reaction Ir(C2H4)2(acac)* + O* → Ir(CH3C(O)CHC(CH2)O)(C2H4)2* + OH* on Ir(100), acac: acetylacetonate by harmonic transition-state theory on rev-vdW-DF2 (remark: this method missed its lab check on barriers; a bond is so stretched that an adsorbate may be little more than its pieces) => log10 k_b (s⁻¹ per site, unit coverages) at 300 °C -1.6
the reaction H2* + Cl* → HCl* + H* on Ru/Si-terminated CsCl-type RuSi(110) precovered with 8.2 Cl per nm², 0.97 nm² cell by harmonic transition-state theory on rev-vdW-DF2 (remark: this method missed its lab check on clean surfaces' barriers; the surface itself rearranges; the layer rearranges into a lower form than its reference; the layer has a lower arrangement that the search missed; the layer rearranges into a higher form than its reference, and a lower one may exist; the search may have missed a lower arrangement of the layer) => log10 k_b (s⁻¹ per site, unit coverages) at 300 °C 4.3
the reaction Rh(CH2CHCHCH2)(Cp)* → Rh(cyclo[CCHCHCHCH])(CH2CHCHCH2)* + H* on Rh(211) by harmonic transition-state theory on optB88-vdW//rev-vdW-DF2 (remark: the same calculation in rev-vdW-DF2 missed its lab check on barriers; an adsorbate's ring lies on the surface, and has nearly left its metal) => log10 k_b (s⁻¹ per site, unit coverages) at 300 °C 0.1
reaction Me-amd* → CH3NC(CH3)NCH2* + H* on Ru(10-15) precovered with 17.7 Si per nm², 1.35 nm² cell, Me-amd: N,N'-dimethylacetamidinate by harmonic transition-state theory on rev-vdW-DF2 (remark: this method missed its lab check on clean surfaces' barriers; an adsorbed state may be short-lived; the surface itself rearranges; the layer rearranges into a lower form than its reference; the layer is metastable; a lower path, on which other bonds change too, may exist) => log10 k_b (s⁻¹ per site, unit coverages) at 300 °C -4.8
Al(CH3CH(CH2)CH3)2(EtCp)* → Al(CH3CH(CH2)CH3)2* + EtCp* on the Al-terminated (100) surface of NiAl by harmonic transition-state theory on r2SCAN+rVV10//rev-vdW-DF2 (remark: the same calculation in rev-vdW-DF2 missed its lab check on barriers; the path may not begin at the reactant's pose; further bonds break past the saddle) => log10 k_b (s⁻¹ per site, unit coverages) at 300 °C -2.1, log10 of the reactive sticking coefficient at 300 °C 0.0
SiI4* → SiI3* + I* on the Ni/Si-terminated NiSi(010) surface (lattice parameters b < a < c) by harmonic transition-state theory on r2SCAN+rVV10//rev-vdW-DF2 (remark: the same calculation in rev-vdW-DF2 missed its lab check on barriers; an adsorbate has partly split; it probably has a faster way to split; an earlier saddle may be higher; a reactant or product has no intact minimum) => log10 k_b (s⁻¹ per site, unit coverages) at 300 °C 9.6
the reaction CH3OH* → CH3O* + H* on Mo(321) precovered with 10.8 F per nm², 1.11 nm² cell by harmonic transition-state theory on RPBE//rev-vdW-DF2 => log10 k_b (s⁻¹ per site, unit coverages) at 300 °C 3.8
SiH2I2* → SiH2I* + I* on the Si-terminated NbSi2(10-12) surface with 7.8 CH3/nm² preadsorbed, surface cell area 1.53 nm² by harmonic transition-state theory on r2SCAN+rVV10//rev-vdW-DF2 (remark: the same calculation in rev-vdW-DF2 missed its lab check on clean surfaces' barriers; the surface itself rearranges; an adsorbed state may be short-lived; the saddle has no imaginary mode on a rigid slab; the layer rearranges into a higher form than its reference, and a lower one may exist; may include a further rebuilding of the surface; an earlier saddle may be higher) => log10 k_b (s⁻¹ per site, unit coverages) at 300 °C -1.8
the reaction Al(CH3)2* + CuI* → Al(CH3)2I* + Cu* on Al/Cu-terminated θ-CuAl2(101) by harmonic transition-state theory on RPBE//rev-vdW-DF2 (remark: an adsorbate has partly split) => log10 k_b (s⁻¹ per site, unit coverages) at 300 °C 10.4